Relaxed structures from a DFT study of these cases:
- P on Si's site with added H near the interface of pseudomorphic Si0.5Ge0.5 on Si(001)
- P on Si's site near the interface of pseudomorphic Si0.5Ge0.5 on Si(001)

They can include metastable forms and reference structures, such as a clean host or a free molecule. Learned potentials proposed many of the starting structures, and made any amorphous part.

A periodic cell (Ge60HPSi179), relaxed in r2SCAN:
241
Lattice="12.174 0 0 0 12.174 0 0 0 33.1968" pbc="T T T"
Ge 7.905 0.599 0.701
Si 11.586 1.821 0.686
Si 3.042 3.026 0.74
Si 6.67 4.27 0.683
Ge 10.342 5.475 0.679
Ge 1.831 6.675 0.727
Si 5.464 7.968 0.699
Ge 9.114 9.166 0.712
Ge 0.626 10.316 0.71
Si 4.266 11.576 0.735
Ge 0.022 0.024 2.121
Si 3.65 1.211 2.12
Ge 7.247 2.456 2.117
Ge 10.993 3.631 2.108
Si 2.412 4.821 2.12
Ge 6.072 6.113 2.063
Ge 9.783 7.32 2.138
Si 1.226 8.501 2.133
Si 4.89 9.766 2.105
Si 8.478 10.965 2.134
Si 1.861 0.616 3.521
Si 5.443 1.794 3.524
Ge 9.124 3.044 3.527
Si 0.624 4.26 3.527
Ge 4.228 5.478 3.507
Ge 7.897 6.731 3.534
Si 11.633 7.882 3.525
Ge 3.055 9.151 3.516
Si 6.68 10.364 3.518
Ge 10.316 11.558 3.514
Si 6.078 -0.001 4.906
Ge 1.222 2.429 4.947
Ge 4.86 3.621 4.947
Si 0.021 6.066 4.893
Si 3.645 7.307 4.907
Si 7.284 8.564 4.902
Ge 10.99 9.703 4.911
Si 2.464 11.005 4.91
Ge 9.722 1.213 4.994
Ge 8.495 4.874 4.968
Si 7.849 0.616 6.33
Ge 10.392 5.477 6.35
Ge 1.842 6.66 6.315
Ge 5.472 7.904 6.293
Ge 9.12 9.09 6.325
Ge 0.643 10.418 6.336
Si 4.264 11.596 6.281
Si 11.574 1.815 6.376
Si 3.035 3.055 6.366
Si 6.685 4.219 6.356
Ge 3.656 1.215 7.744
Si 7.262 2.414 7.718
Si 10.99 3.625 7.726
Si 2.462 4.849 7.748
Ge 1.202 8.522 7.737
Ge 4.851 9.777 7.701
Ge 8.549 10.987 7.724
Si 0.006 0.038 7.784
Ge 6.082 6.051 7.753
Si 9.719 7.279 7.758
Si 5.484 1.861 9.144
Ge 9.129 3.013 9.078
Si 4.246 5.441 9.149
Si 7.922 6.691 9.122
Ge 6.7 10.365 9.148
Si 10.38 11.546 9.139
Si 1.819 0.618 9.159
Ge 0.628 4.237 9.155
Ge 11.527 7.9 9.179
Ge 3.034 9.15 9.177
Ge 9.739 1.18 10.549
Si 4.835 3.637 10.533
Ge 8.517 4.867 10.514
Si 10.917 9.75 10.55
Si 2.404 10.996 10.532
Ge 6.109 0.059 10.571
Si 1.265 2.414 10.569
Si 0.036 6.073 10.559
Ge 3.661 7.26 10.576
Ge 7.314 8.494 10.561
Ge 6.669 4.215 11.947
Ge 10.374 5.482 11.942
Ge 0.587 10.362 11.931
Ge 4.216 11.6 11.945
Si 7.936 0.614 12.002
Ge 11.606 1.802 11.967
Si 3.053 3.044 11.954
Si 1.824 6.632 11.962
Si 5.492 7.878 11.962
Si 9.127 9.176 11.952
Si 3.648 1.253 13.347
Ge 1.22 8.48 13.331
Ge 4.886 9.721 13.33
Si 8.562 10.974 13.348
Si 7.335 2.419 13.369
Ge 10.962 3.647 13.408
Si 2.437 4.842 13.359
Ge 6.059 6.07 13.402
Ge 9.696 7.333 13.355
Si 12.163 12.148 13.383
Ge 1.832 0.611 14.741
Si 10.358 11.551 14.749
Ge 5.481 1.831 14.763
Si 9.1 3.054 14.774
Si 0.642 4.264 14.758
Si 4.219 5.44 14.787
Si 7.913 6.647 14.776
Ge 11.547 7.937 14.793
Ge 3.064 9.071 14.783
Ge 6.734 10.371 14.756
Si 6.083 0 16.174
Ge 9.726 1.207 16.155
Ge 1.226 2.457 16.193
Si 4.866 3.661 16.176
Si 8.515 4.853 16.165
Ge 0.018 6.063 16.186
Si 3.653 7.241 16.183
Ge 7.319 8.48 16.168
Si 10.953 9.78 16.175
Ge 2.445 10.94 16.196
Si 6.695 4.245 17.539
Si 10.327 5.452 17.547
Si 5.47 7.859 17.544
Si 9.161 9.114 17.545
Si 7.873 0.611 17.553
Si 11.551 1.829 17.568
Si 3.086 3.034 17.578
Si 1.855 6.685 17.579
Si 0.583 10.35 17.567
Si 4.293 11.583 17.564
Si 12.147 0.001 18.921
Si 7.267 2.418 18.933
Si 10.942 3.649 18.925
Si 2.454 4.854 18.933
Si 6.096 6.06 18.92
Si 9.76 7.293 18.909
Si 1.237 8.527 18.914
Si 4.878 9.714 18.87
Si 8.514 10.941 18.875
Si 3.687 1.212 18.951
P 6.706 10.296 20.159
Si 1.818 0.607 20.268
Si 9.107 3.054 20.271
Si 0.608 4.256 20.276
Si 4.285 5.432 20.296
Si 7.913 6.726 20.268
Si 11.583 7.908 20.276
Si 3.066 9.134 20.292
Si 10.313 11.569 20.294
Si 5.531 1.672 20.356
Si 9.738 1.246 21.645
Si 1.224 2.434 21.639
Si 4.9 3.58 21.635
Si 8.513 4.89 21.633
Si 0.003 6.083 21.64
Si 3.656 7.279 21.633
Si 7.282 8.578 21.624
Si 10.953 9.735 21.633
Si 2.415 10.964 21.641
Si 6.18 11.895 21.824
H 6.628 10.552 22.637
Si 7.957 0.656 23.043
Si 11.572 1.833 22.999
Si 3.048 3.056 22.994
Si 6.692 4.276 22.995
Si 10.343 5.484 22.994
Si 1.823 6.704 23
Si 5.456 7.947 22.987
Si 9.121 9.165 22.989
Si 0.595 10.351 23
Si 4.193 11.577 23.037
Si 6.084 6.11 24.341
Si 9.724 7.316 24.342
Si 12.169 0.007 24.366
Si 3.632 1.246 24.371
Si 7.309 2.473 24.373
Si 10.954 3.66 24.359
Si 2.435 4.879 24.355
Si 1.209 8.529 24.362
Si 4.84 9.753 24.369
Si 8.534 10.98 24.373
Si 1.817 0.622 25.73
Si 5.477 1.837 25.717
Si 9.136 3.057 25.735
Si 0.607 4.272 25.718
Si 4.261 5.493 25.712
Si 7.907 6.706 25.714
Si 11.55 7.924 25.714
Si 3.031 9.129 25.733
Si 6.688 10.359 25.707
Si 10.353 11.569 25.74
Si 6.084 0.006 27.076
Si 9.741 1.226 27.092
Si 1.21 2.45 27.087
Si 4.871 3.663 27.075
Si 8.521 4.883 27.086
Si 12.165 6.098 27.079
Si 3.639 7.305 27.085
Si 7.297 8.534 27.073
Si 10.959 9.745 27.094
Si 2.429 10.965 27.082
Si 7.906 0.615 28.441
Si 3.044 3.057 28.439
Si 6.694 4.265 28.443
Si 10.344 5.489 28.448
Si 1.817 6.702 28.446
Si 5.472 7.914 28.433
Si 9.121 9.138 28.443
Si 0.612 10.357 28.448
Si 4.257 11.573 28.436
Si 11.565 1.839 28.452
Si 0.008 0.011 29.808
Si 3.649 1.226 29.798
Si 7.296 2.436 29.808
Si 10.955 3.662 29.811
Si 2.434 4.878 29.805
Si 6.077 6.09 29.8
Si 9.728 7.312 29.806
Si 1.218 8.535 29.807
Si 4.866 9.741 29.789
Si 8.516 10.967 29.805
Si 1.836 0.612 31.175
Si 5.463 1.833 31.17
Si 9.126 3.043 31.164
Si 0.616 4.259 31.166
Si 4.257 5.485 31.174
Si 7.896 6.7 31.164
Si 11.559 7.925 31.154
Si 3.05 9.137 31.164
Si 6.682 10.353 31.156
Si 10.352 11.578 31.156
Si 9.762 1.226 32.526
Si 1.233 2.438 32.54
Si 4.844 3.652 32.543
Si 8.483 4.86 32.513
Si 0.004 6.096 32.496
Si 3.668 7.322 32.53
Si 7.277 8.528 32.519
Si 10.954 9.752 32.506
Si 2.471 10.962 32.534
Si 6.054 12.169 32.519

A periodic cell (Ge60HPSi179), relaxed in r2SCAN:
241
Lattice="12.174 0 0 0 12.174 0 0 0 33.1968" pbc="T T T"
Ge 7.906 0.599 0.702
Si 11.586 1.821 0.685
Si 3.041 3.026 0.74
Si 6.671 4.269 0.682
Ge 10.343 5.474 0.678
Ge 1.831 6.674 0.726
Si 5.463 7.968 0.699
Ge 9.114 9.165 0.712
Ge 0.625 10.314 0.709
Si 4.265 11.575 0.735
Ge 0.022 0.023 2.12
Si 3.65 1.21 2.121
Ge 7.248 2.456 2.118
Ge 10.994 3.631 2.109
Si 2.412 4.82 2.121
Ge 6.073 6.112 2.063
Ge 9.784 7.32 2.139
Si 1.226 8.5 2.133
Si 4.89 9.765 2.106
Si 8.479 10.964 2.135
Si 1.86 0.615 3.522
Si 5.443 1.794 3.525
Ge 9.125 3.044 3.528
Si 0.624 4.26 3.528
Ge 4.228 5.477 3.508
Ge 7.898 6.731 3.534
Si 11.634 7.882 3.526
Ge 3.055 9.15 3.517
Si 6.681 10.364 3.518
Ge 10.316 11.558 3.516
Si 6.079 -0.001 4.906
Ge 1.222 2.429 4.948
Ge 4.861 3.621 4.949
Si 0.022 6.066 4.896
Si 3.646 7.307 4.908
Si 7.285 8.564 4.903
Ge 10.991 9.703 4.913
Si 2.464 11.004 4.912
Ge 9.723 1.213 4.996
Ge 8.497 4.874 4.97
Si 7.849 0.616 6.332
Ge 1.844 6.661 6.317
Ge 5.473 7.904 6.295
Ge 9.121 9.089 6.328
Ge 0.643 10.418 6.341
Si 4.265 11.597 6.282
Si 11.575 1.816 6.378
Si 3.036 3.056 6.368
Si 6.686 4.219 6.357
Ge 10.393 5.477 6.353
Ge 3.657 1.215 7.746
Si 7.264 2.414 7.72
Si 10.991 3.625 7.73
Ge 1.202 8.521 7.742
Ge 4.852 9.777 7.703
Ge 8.55 10.987 7.726
Si 0.007 0.039 7.788
Si 2.464 4.85 7.751
Ge 6.084 6.051 7.754
Si 9.72 7.278 7.762
Si 5.485 1.861 9.145
Ge 9.13 3.013 9.082
Si 7.922 6.69 9.126
Si 10.381 11.547 9.143
Si 1.82 0.622 9.163
Ge 0.631 4.238 9.159
Si 4.25 5.44 9.151
Ge 11.527 7.898 9.186
Ge 3.036 9.152 9.179
Ge 6.7 10.366 9.15
Si 4.838 3.636 10.536
Ge 8.517 4.866 10.52
Si 2.404 10.998 10.536
Ge 6.11 0.06 10.573
Ge 9.74 1.18 10.553
Si 1.27 2.419 10.575
Si 0.034 6.07 10.568
Ge 3.667 7.262 10.575
Ge 7.316 8.495 10.563
Si 10.918 9.751 10.555
Ge 0.588 10.365 11.936
Ge 4.217 11.603 11.947
Si 7.936 0.615 12.006
Ge 11.608 1.806 11.968
Si 3.06 3.046 11.963
Ge 6.671 4.21 11.955
Ge 10.371 5.477 11.953
Si 1.831 6.633 11.959
Si 5.495 7.882 11.965
Si 9.127 9.178 11.957
Ge 1.228 8.479 13.328
Ge 4.891 9.729 13.333
Si 3.657 1.254 13.356
Si 7.336 2.414 13.381
Ge 10.951 3.637 13.422
Si 2.444 4.851 13.363
Ge 6.061 6.071 13.401
Ge 9.696 7.335 13.361
Si 8.561 10.976 13.354
Si 12.162 12.155 13.384
Ge 1.834 0.615 14.74
Si 0.642 4.271 14.748
Ge 5.49 1.817 14.784
Si 9.098 3.026 14.802
Si 4.225 5.457 14.798
Si 7.909 6.647 14.779
Ge 11.556 7.939 14.787
Ge 3.069 9.077 14.783
Ge 6.731 10.388 14.765
Si 10.356 11.566 14.751
Si 6.121 0.006 16.219
Ge 9.687 1.171 16.208
Ge 1.217 2.466 16.18
Si 4.87 3.666 16.171
Si 8.521 4.85 16.161
Ge 0.018 6.062 16.18
Si 3.664 7.265 16.203
Ge 7.319 8.49 16.16
Si 10.958 9.787 16.152
Ge 2.444 10.944 16.197
Si 6.699 4.251 17.533
Si 10.334 5.439 17.548
Si 9.178 9.101 17.503
Si 11.551 1.827 17.558
Si 3.074 3.061 17.559
Si 1.849 6.697 17.574
Si 5.48 7.902 17.574
Si 0.579 10.354 17.562
Si 4.293 11.59 17.562
Si 7.905 0.462 17.68
Si 0.012 0.022 18.912
Si 3.659 1.231 18.918
Si 7.312 2.407 18.888
Si 10.947 3.639 18.921
Si 2.442 4.87 18.929
Si 6.088 6.067 18.915
Si 9.757 7.29 18.881
Si 1.204 8.524 18.912
Si 4.825 9.748 18.926
Si 8.586 10.687 19.13
H 8.874 9.424 20.14
Si 7.915 6.723 20.239
Si 1.833 0.62 20.276
Si 5.484 1.844 20.26
Si 9.109 3.062 20.271
Si 0.601 4.265 20.274
Si 4.264 5.476 20.286
Si 11.554 7.919 20.274
Si 3.015 9.133 20.296
P 6.571 10.372 20.31
Si 10.396 11.613 20.308
Si 6.043 0.015 21.641
Si 9.739 1.25 21.64
Si 1.212 2.442 21.637
Si 4.87 3.652 21.65
Si 8.508 4.899 21.628
Si 12.169 6.096 21.634
Si 3.649 7.305 21.643
Si 7.317 8.572 21.588
Si 10.968 9.76 21.638
Si 2.421 10.968 21.645
Si 7.915 0.595 22.981
Si 11.562 1.842 23.007
Si 3.036 3.05 23
Si 6.695 4.275 22.997
Si 10.339 5.49 22.992
Si 1.819 6.701 22.999
Si 5.487 7.939 22.973
Si 9.13 9.165 22.983
Si 0.607 10.348 23.012
Si 4.239 11.563 23.013
Si 7.295 2.432 24.341
Si 6.085 6.108 24.346
Si 9.722 7.32 24.345
Si 12.168 0.009 24.361
Si 3.646 1.23 24.363
Si 10.952 3.669 24.361
Si 2.43 4.877 24.36
Si 1.219 8.527 24.366
Si 4.866 9.739 24.362
Si 8.517 10.962 24.369
Si 1.819 0.619 25.721
Si 5.476 1.833 25.716
Si 9.124 3.04 25.71
Si 0.603 4.276 25.723
Si 4.26 5.491 25.711
Si 7.908 6.702 25.716
Si 11.553 7.925 25.712
Si 3.041 9.135 25.724
Si 6.688 10.353 25.722
Si 10.344 11.576 25.724
Si 6.081 0.006 27.079
Si 9.735 1.225 27.085
Si 1.214 2.449 27.081
Si 4.87 3.662 27.074
Si 8.514 4.869 27.073
Si 12.164 6.101 27.081
Si 3.648 7.309 27.081
Si 7.299 8.525 27.081
Si 10.95 9.747 27.083
Si 2.431 10.966 27.078
Si 7.905 0.614 28.441
Si 11.566 1.835 28.443
Si 3.044 3.055 28.437
Si 6.693 4.262 28.443
Si 10.34 5.48 28.438
Si 1.82 6.708 28.442
Si 5.473 7.912 28.439
Si 9.122 9.137 28.444
Si 0.607 10.359 28.437
Si 4.255 11.573 28.439
Si 0.008 0.009 29.802
Si 3.648 1.226 29.799
Si 7.296 2.434 29.809
Si 10.956 3.657 29.805
Si 2.436 4.881 29.801
Si 6.078 6.086 29.802
Si 9.726 7.305 29.8
Si 1.215 8.538 29.801
Si 4.865 9.74 29.791
Si 8.515 10.966 29.806
Si 11.558 7.921 31.149
Si 1.834 0.611 31.173
Si 5.463 1.832 31.171
Si 9.128 3.041 31.162
Si 0.617 4.259 31.161
Si 4.257 5.484 31.174
Si 7.897 6.699 31.164
Si 3.047 9.138 31.162
Si 6.682 10.353 31.157
Si 10.353 11.577 31.154
Si 9.764 1.224 32.525
Si 1.233 2.439 32.538
Si 4.844 3.652 32.544
Si 8.485 4.858 32.512
Si 0.004 6.095 32.493
Si 3.666 7.323 32.528
Si 7.277 8.527 32.519
Si 10.953 9.749 32.503
Si 2.47 10.963 32.534
Si 6.054 12.168 32.521

A periodic cell (Ge60HPSi179), relaxed in r2SCAN:
241
Lattice="12.174 0 0 0 12.174 0 0 0 33.1968" pbc="T T T"
Ge 7.908 0.597 0.702
Si 11.589 1.82 0.686
Si 3.044 3.024 0.742
Si 6.674 4.267 0.683
Ge 10.344 5.473 0.679
Ge 1.833 6.673 0.727
Si 5.465 7.966 0.699
Ge 9.116 9.164 0.712
Ge 0.627 10.313 0.711
Si 4.267 11.573 0.737
Ge 0.023 0.023 2.121
Si 3.651 1.209 2.121
Ge 7.249 2.454 2.118
Ge 10.994 3.63 2.109
Si 2.413 4.819 2.121
Ge 6.073 6.11 2.063
Ge 9.784 7.318 2.139
Si 1.226 8.499 2.133
Si 4.891 9.764 2.106
Si 8.479 10.963 2.135
Si 1.861 0.616 3.522
Si 5.443 1.794 3.525
Ge 9.125 3.044 3.529
Si 0.624 4.26 3.528
Ge 4.228 5.477 3.508
Ge 7.897 6.731 3.534
Si 11.633 7.882 3.526
Ge 3.055 9.15 3.517
Si 6.68 10.364 3.518
Ge 10.316 11.558 3.515
Si 6.078 0 4.906
Ge 1.221 2.429 4.948
Ge 4.86 3.621 4.949
Si 0.021 6.066 4.895
Si 3.645 7.307 4.908
Si 7.283 8.564 4.903
Ge 10.989 9.703 4.912
Si 2.463 11.005 4.911
Ge 9.722 1.213 4.996
Ge 8.494 4.874 4.97
Si 7.847 0.618 6.332
Ge 1.841 6.662 6.316
Ge 5.471 7.905 6.294
Ge 9.118 9.092 6.326
Ge 0.641 10.419 6.338
Si 4.263 11.598 6.282
Si 11.572 1.817 6.377
Si 3.034 3.057 6.368
Si 6.683 4.221 6.357
Ge 10.39 5.479 6.351
Ge 3.654 1.216 7.746
Si 7.26 2.416 7.72
Si 10.987 3.628 7.728
Si 2.459 4.851 7.75
Ge 1.2 8.524 7.739
Ge 4.849 9.779 7.702
Ge 8.546 10.989 7.725
Si 0.004 0.04 7.785
Ge 6.079 6.053 7.755
Si 9.717 7.281 7.759
Si 5.481 1.865 9.146
Ge 9.126 3.017 9.08
Si 7.918 6.694 9.123
Ge 6.697 10.369 9.149
Si 10.378 11.55 9.141
Si 1.816 0.622 9.16
Ge 0.624 4.241 9.158
Si 4.242 5.445 9.152
Ge 11.523 7.904 9.181
Ge 3.031 9.154 9.178
Ge 9.735 1.183 10.55
Si 4.831 3.64 10.534
Ge 8.512 4.871 10.517
Si 2.4 10.999 10.534
Ge 6.104 0.062 10.573
Si 1.261 2.418 10.57
Si 0.031 6.078 10.562
Ge 3.657 7.266 10.578
Ge 7.31 8.498 10.562
Si 10.914 9.754 10.552
Ge 10.367 5.492 11.944
Ge 0.583 10.366 11.934
Ge 4.212 11.603 11.947
Si 7.932 0.619 12.004
Ge 11.601 1.805 11.968
Si 3.047 3.051 11.955
Ge 6.664 4.219 11.95
Si 1.818 6.641 11.965
Si 5.488 7.885 11.963
Si 9.122 9.183 11.954
Si 3.64 1.258 13.346
Ge 1.217 8.489 13.338
Ge 4.882 9.726 13.334
Si 7.329 2.421 13.373
Ge 10.956 3.653 13.405
Si 2.433 4.852 13.36
Ge 6.053 6.076 13.402
Ge 9.689 7.342 13.36
Si 8.555 10.979 13.352
Si 12.159 12.153 13.385
Ge 1.829 0.611 14.742
Ge 5.473 1.829 14.765
Si 9.097 3.06 14.774
Si 0.634 4.276 14.752
Si 4.212 5.459 14.79
Si 7.901 6.662 14.778
Ge 11.538 7.949 14.799
Ge 3.062 9.078 14.79
Ge 6.729 10.378 14.762
Si 10.353 11.556 14.752
Ge 9.725 1.214 16.157
Ge 1.216 2.467 16.179
Si 4.859 3.669 16.163
Si 8.512 4.865 16.157
Ge 0.012 6.071 16.186
Si 3.663 7.259 16.198
Ge 7.292 8.484 16.179
Si 10.942 9.79 16.187
Ge 2.456 10.949 16.205
Si 6.06 12.172 16.183
Si 7.864 0.608 17.543
Si 6.685 4.27 17.522
Si 10.321 5.459 17.548
Si 9.136 9.124 17.548
Si 11.556 1.832 17.568
Si 3.073 3.054 17.559
Si 1.849 6.7 17.575
Si 5.445 7.93 17.588
Si 0.588 10.353 17.565
Si 4.304 11.533 17.6
Si 0.007 0.011 18.92
Si 3.659 1.212 18.902
Si 7.299 2.449 18.902
Si 10.944 3.653 18.922
Si 2.445 4.867 18.927
Si 6.075 6.084 18.899
Si 9.754 7.302 18.909
Si 1.231 8.531 18.919
Si 8.563 10.976 18.878
Si 4.994 9.767 19.007
Si 7.906 6.692 20.245
Si 1.837 0.614 20.273
Si 5.471 1.837 20.257
Si 9.12 3.051 20.279
Si 0.608 4.26 20.274
Si 4.269 5.475 20.286
Si 11.579 7.908 20.275
Si 3.081 9.149 20.252
Si 10.358 11.578 20.282
P 7.023 10.452 20.524
H 8.213 10.856 21.418
Si 9.732 1.228 21.64
Si 1.217 2.435 21.635
Si 4.874 3.65 21.649
Si 8.518 4.882 21.639
Si 0.001 6.083 21.639
Si 3.638 7.312 21.623
Si 10.955 9.733 21.63
Si 2.427 10.948 21.623
Si 6.07 0.053 21.671
Si 7.321 8.467 21.674
Si 7.92 0.618 23.015
Si 11.565 1.829 22.997
Si 3.041 3.045 22.998
Si 6.699 4.266 23.004
Si 10.349 5.479 23
Si 1.825 6.696 22.996
Si 5.452 7.915 22.992
Si 9.144 9.126 23.012
Si 0.606 10.345 22.991
Si 4.24 11.555 22.99
Si 3.657 1.221 24.354
Si 7.312 2.447 24.372
Si 10.959 3.654 24.361
Si 2.438 4.873 24.359
Si 6.091 6.095 24.358
Si 9.75 7.299 24.371
Si 1.217 8.523 24.357
Si 4.873 9.743 24.36
Si 8.522 10.955 24.366
Si 12.171 12.173 24.355
Si 1.827 0.611 25.713
Si 5.481 1.83 25.719
Si 9.138 3.048 25.73
Si 0.611 4.267 25.72
Si 4.264 5.482 25.718
Si 7.918 6.696 25.724
Si 11.573 7.914 25.729
Si 3.043 9.133 25.716
Si 6.698 10.348 25.724
Si 10.349 11.566 25.725
Si 6.087 0.002 27.079
Si 9.743 1.219 27.087
Si 1.222 2.439 27.077
Si 4.872 3.654 27.081
Si 8.524 4.87 27.089
Si 0.005 6.09 27.09
Si 3.651 7.306 27.077
Si 7.305 8.52 27.083
Si 10.958 9.741 27.086
Si 2.437 10.961 27.074
Si 7.911 0.609 28.442
Si 11.573 1.829 28.443
Si 3.046 3.049 28.441
Si 6.697 4.256 28.447
Si 10.35 5.481 28.448
Si 1.831 6.701 28.447
Si 5.476 7.908 28.437
Si 9.128 9.133 28.446
Si 0.614 10.354 28.439
Si 4.26 11.568 28.438
Si 0.014 0.005 29.804
Si 3.652 1.22 29.8
Si 7.3 2.428 29.811
Si 10.962 3.652 29.807
Si 2.442 4.875 29.805
Si 6.081 6.082 29.803
Si 9.733 7.305 29.806
Si 1.221 8.533 29.803
Si 4.869 9.736 29.791
Si 8.52 10.962 29.807
Si 1.839 0.608 31.176
Si 5.467 1.828 31.172
Si 9.133 3.037 31.163
Si 0.621 4.256 31.163
Si 4.262 5.48 31.178
Si 7.9 6.696 31.165
Si 11.563 7.921 31.153
Si 3.051 9.135 31.163
Si 6.685 10.349 31.157
Si 10.357 11.574 31.155
Si 9.767 1.221 32.526
Si 1.237 2.436 32.54
Si 4.848 3.647 32.546
Si 8.487 4.855 32.512
Si 0.007 6.092 32.495
Si 3.669 7.319 32.529
Si 7.279 8.524 32.52
Si 10.956 9.748 32.506
Si 2.473 10.959 32.536
Si 6.057 12.164 32.522
